DFT results

With hybrid DFT (HSE06), we obtain for orthorhombic MnAl3Sb3Se (Pmm2) a theoretical Eg (direct) of 1.52 eV, a theoretical density of 4.24 g/cm3 and an energy relative to competing phases of 56 meV/atom. Calculations on ZnInN2 (I-42d) with r2SCAN+rVV10 yield a shear modulus μ of 34 GPa and an elastic modulus (E) of 95 GPa.